Calculated properties

NbVO5 [Cm], -3.6% biaxial strain in the (001) plane by GGA-PBEsol => total energy per atom referenced to zero strain 34.15 meV/atom, avg. in-plane stress (+ = tension) -10.77 GPa
ordered Ga0.125Al0.875N [Cm], P = 2.5 GPa by GGA-PBEsol => cell length a 11.34 Å, lattice parameter b 3.110 Å, c lattice constant 10.77 Å, D_calc 3.682 g cm⁻³, mean distance to the closest neighbouring atom 1.886 Å, minimum first-shell distance around Al 1.876 Å
InAl3As3Sb [Ima2] by LAK => formation energy per atom -0.43 eV per atom
LuO7Si2Y [C2/m], -1.5% equibiaxial strain in (100) by r2SCAN+rVV10 => directional harmonic mean hole mass ⟨1/m_h*⟩⁻¹ 2.870 m0
titanium(IV) sulfide [I-42d] by GGA-PBEsol => cell length a 5.405 Å, c lattice constant 9.958 Å, D_calc 2.557 g cm⁻³, mean distance to the closest neighbouring atom 2.259 Å, minimum first-shell distance around Ti 2.259 Å, longest Ti–neighbour distance in the first coordination sphere 2.259 Å [measured: TiS2 (P-3m1): density = 3.22 g/cm³ (293 K)]
Co4HoSb12 [Im-3] by GGA-PBE => cell length a 9.195 Å
LiAs [P4/mmm] by revPBE (remark: doubtful) => average electron speed at the Fermi level 12.35 10⁵ m/s
CdSSeSn, two-dimensional (2D) nanosheet, cell parameters taken from SnGeSSe by GGA-PBEsol => work function φ 3.97 eV